{"formula": "Li3AgCl3Br", "sg": "I4mm", "case": "(100) surface, 7.8 Å film", "xc": "HSE03", "electron affinity (EA) [eV]": 2.77}
{"formula": "chalcopyrite CuGaTe2", "sg": "I-42d", "case": "(110) surface, 4.3 Å film", "xc": "DFT-PBE", "electron affinity (EA) [eV]": 3.79}
{"formula": "ordered CdSe0.5Te0.5", "sg": "P3m1", "case": "(11-20) slab, 9.1 Å thick", "xc": "DFT-PBE", "electron affinity (EA) [eV]": 4.13}
{"formula": "AgTcO4", "sg": "I41/a", "case": "(001) slab, 11.1 Å thick", "xc": "DFT-r2SCAN", "electron affinity (EA) [eV]": 5.72}
{"formula": "Cd3Hg2S3Se2", "sg": "R3m", "case": "(11-20) slab, 4.3 Å thick", "xc": "DFT-r2SCAN", "electron affinity (EA) [eV]": 3.96}
{"formula": "Sb2Se3", "sg": "Pnma", "case": "freestanding sheet, 2L", "xc": "DFT (LDA)", "electron affinity (EA) [eV]": 4.49, "expt.": "Sb2Se3 (Pnma): electron affinity 4.15 eV"}
{"formula": "Hf2ZrS4Se2", "sg": "C2/m", "case": "freestanding sheet, 1L nanosheet", "xc": "DFT (LDA)", "electron affinity (EA) [eV]": 5.37}
{"formula": "PbSiGe2", "sg": "P3m1", "case": "(11-20) slab, 8.3 Å thick", "xc": "DFT-PBEsol", "electron affinity (EA) [eV]": 4.43}
{"formula": "LiSiNO", "sg": "Pca21", "case": "(100) slab, 10.5 Å thick", "xc": "HSE06@PBE", "electron affinity (EA) [eV]": 1.97}
{"formula": "4H-SiC", "sg": "P63mc", "case": "(10-10) slab, 8.0 Å thick hydrogen-passivated film", "xc": "RPBE", "electron affinity (EA) [eV]": 2.13}
{"formula": "ordered Al0.25Ga0.75N", "sg": "Cm", "case": "(010) slab, 4.7 Å thick", "xc": "DFT-r2SCAN", "electron affinity (EA) [eV]": 3.84}
{"formula": "GeSi2C2Sn", "sg": "P3m1", "case": "(11-20) surface, 5.2 Å film", "xc": "DFT-PBEsol", "electron affinity (EA) [eV]": 4.48}
{"formula": "CdZnSeTe", "sg": "P3m1", "case": "(11-20) slab, 6.4 Å thick", "xc": "DFT-PBE", "electron affinity (EA) [eV]": 3.68}
{"formula": "quartz (SiO2)", "sg": "P3121", "case": "(0001) slab, 11.0 Å thick", "xc": "optB88-vdW", "electron affinity (EA) [eV]": 4.91, "expt.": "SiO2 (phase not stated): electron affinity 0.9 eV"}
{"formula": "beta-GaSe", "sg": "P63/mmc", "case": "freestanding sheet, 1L nanosheet", "xc": "PBE+D3(BJ)", "electron affinity (EA) [eV]": 3.79, "expt.": "GaSe (phase not stated): electron affinity 3.35 eV"}
{"formula": "MgTe", "case": "(11-20) film, about 9 Å thick, with S for the outermost Te", "xc": "DFT-PBEsol", "electron affinity (EA) [eV]": 3.37}
{"formula": "In4Ga2Se3S3", "case": "freestanding sheet", "xc": "DFT-PBEsol", "electron affinity (EA) [eV]": 4.60}
{"formula": "wurtzite CdTe", "case": "(10-10) slab, 12.1 Å thick", "xc": "PBE0@PBE", "electron affinity (EA) [eV]": 3.62, "expt.": "CdTe (cubic, F-43m): electron affinity 4.28 eV"}
{"formula": "ordered In0.25Ga0.75Se", "sg": "Cm", "case": "freestanding sheet, 2L", "xc": "PBE+D3", "remark": "doubtful", "electron affinity (EA) [eV]": 4.31}
{"formula": "Tl2SnCl6", "sg": "Fm-3m", "case": "(111) slab, 5.9 Å thick", "xc": "RPBE", "electron affinity (EA) [eV]": 4.43}
{"formula": "B1 AlN", "case": "(001) slab, 6.1 Å thick", "xc": "DFT-PBE", "electron affinity (EA) [eV]": 1.42, "expt.": "AlN (wurtzite, P63mc): electron affinity 1.9 eV (298 K)"}
{"formula": "AlGa2B3N6", "sg": "Cm", "case": "(010) surface, 4.3 Å film", "xc": "HSE03", "electron affinity (EA) [eV]": 3.87}
{"formula": "ordered AlP0.5Sb0.5", "sg": "R3m", "case": "(11-20) slab, 10.3 Å thick", "xc": "DFT-HSE06", "electron affinity (EA) [eV]": 4.43}
{"formula": "SnSSe", "sg": "Cm", "case": "freestanding sheet, 2L", "xc": "PBE+D3(BJ)", "remark": "doubtful", "electron affinity (EA) [eV]": 5.33}
{"formula": "alpha-SnO", "sg": "P4/nmm", "case": "freestanding sheet, 4L", "xc": "DFT (LDA)", "electron affinity (EA) [eV]": 4.17, "expt.": "SnO (P4/nmm): electron affinity 3.8 eV (printed film about 4 nm thick, UPS)"}
{"formula": "Ag3Br2I", "sg": "I4/mmm", "case": "(110) slab, 8.7 Å thick", "xc": "PBE+D3", "electron affinity (EA) [eV]": 3.97}
{"formula": "rutile TiO2", "case": "(110) slab, 13.0 Å thick", "xc": "DFT-PBEsol", "electron affinity (EA) [eV]": 5.37, "expt.": "TiO2 (rutile, P42/mnm): electron affinity 4 eV"}
{"formula": "In4Te2SeS", "sg": "Cm", "case": "freestanding sheet, 1L nanosheet", "xc": "PBEsol+D3", "remark": "doubtful", "electron affinity (EA) [eV]": 4.31}
{"formula": "α-NaS", "case": "(10-10) slab, 4.4 Å thick", "xc": "DFT-PBEsol", "electron affinity (EA) [eV]": 2.38}
{"formula": "GaAlInP3", "sg": "P3m1", "case": "(11-20) slab, 4.0 Å thick", "xc": "r2SCAN+D3(BJ)-ATM", "electron affinity (EA) [eV]": 3.61}
{"formula": "ilmenite-type MgGeO3", "case": "(0001) slab, 9.2 Å thick", "xc": "DFT-r2SCAN", "electron affinity (EA) [eV]": 1.60}
{"formula": "BiSb5Te9", "sg": "Cm", "case": "freestanding sheet, 1L nanosheet", "xc": "r2SCAN+D3(BJ)", "electron affinity (EA) [eV]": 4.19}